Computed values

According to HSE12s, a 2D sheet of hexagonal W₂N₃ (layer number N = 1) has a work function of 7.61 eV.
At the DFT (r2SCAN) level, the (010) surface of Pd4CuSn (C2/m) (17.2 Å film) shows a work function of 4.44 eV.
At the hybrid DFT (HSE06) level, trigonal Y-Au-Zn compound Y₃AuZn₂(11-20) surface (P-3m1) (slab thickness = 5.0 Å) shows a work function of 3.44 eV.
At the r2SCAN+SOC level, hexagonal Au-Ga compound AuGa(11-20) surface (P6₃/mmc) (slab thickness = 9.6 Å) shows a work function of 4.48 eV.
According to DFT (PBEsol), a (1 1 0) slab of orthorhombic hafnium tantalum tungsten silicide (HfTaW₂Si₂) (Fmm2) (slab thickness = 6.5 Å) has a work function of 4.26 eV.
At the DFT (r2SCAN) level, epsilon-Ag₃Sn(1 0 0) surface (Pmmn) (slab thickness = 4.8 Å) (remark: doubtful) shows a work function of 4.44 eV.
According to vdW-DF2, orthorhombic Sr-In-Bi compound SrIn₂Bi(1 0 0) surface (Pmmn) (slab thickness = 4.9 Å) has a work function of 4.15 eV.
At the DFT (PBEsol) level, the (100) surface of Cd2SeTe (P4/nmm) (6.3 Å film) shows a work function of 4.88 eV.
According to MS-PBEl, a (10-10) slab of hexagonal cesium molybdenum telluride (CsMo₃Te₃) (P6₃/m) (slab thickness = 8.7 Å) (remark: doubtful) has a work function of 2.71 eV.
At the DFT (PBEsol) level, a (0 1 0) slab of orthorhombic chromium palladium arsenide (CrPdAs) (Pnma) (slab thickness = 5.7 Å) shows a work function of 4.68 eV.
At the HSEsol level, a (010)-oriented film of Mg-Rh-Bi compound Mg₅Rh₆Bi (thickness ≈ 13 Å, indexed as {110} in the underlying cubic cell, Li substituted for the outermost Mg) shows a work function of 4.09 eV.
According to HISS, a (001)-oriented film of Au-Ag-In compound Au₆Ag₅In (film thickness ca. 12 Å, Miller indices {110} referred to the underlying tetragonal lattice) has a work function of 4.47 eV.
At the DFT (r2SCAN) level, a (1 0 0) slab of tetragonal strontium lanthanum silicide (SrLaSi₄) (I-4m2) (slab thickness = 4.4 Å) shows a work function of 2.99 eV.
At the TM level, a (11-20) slab of rhombohedral sodium rhodium selenide (NaRhSe₂) (R-3m) (slab thickness = 3.8 Å) shows a work function of 4.19 eV.
At the optB88-vdW level, the (100) surface of NbWMo2 (Immm) (9.5 Å film) shows a work function of 4.04 eV.
At the TASK level, tetragonal Ag-Al compound AgAl₆(1 0 1) surface (I4/mmm) (slab thickness = 8.6 Å) shows a work function of 3.69 eV.
At the mBEEF level, a (1 0 0) slab of orthorhombic zirconium niobium antimonide (ZrNbSb) (Pnma) (slab thickness = 3.7 Å) shows a work function of 3.59 eV.
According to r2SCAN+rVV10, Cu3Au-type Mn₃Sb(1 1 1) surface (slab thickness = 4.3 Å) has a work function of 3.98 eV.
According to DFT (r2SCAN), the (100) surface of Ti2PdNi2 (P4/mbm) (6.7 Å film) has a work function of 3.93 eV.
According to HSE03, orthorhombic Sc-Au compound ScAu₃(1 0 0) surface (Pmmn) (slab thickness = 4.8 Å) (remark: doubtful) has a work function of 4.37 eV.
According to HISS, a (1 1 0) slab of monoclinic scandium sulfide (Sc₅S₂) (C2/c) (slab thickness = 11.0 Å) has a work function of 3.23 eV.
According to DFT (PBEsol), hexagonal Hf₆Si₂P(10-10) surface (P-62m) (slab thickness = 18.6 Å) has a work function of 3.99 eV.
According to hybrid DFT (HSE06), rhombohedral Mg-V-Rh compound Mg₃VRh₄(10-10) surface (R-3m) (slab thickness = 6.2 Å) has a work function of 3.99 eV.
According to mBEEF, the (001) surface of VB3 (C2/m) (5.5 Å film) has a work function of 4.52 eV.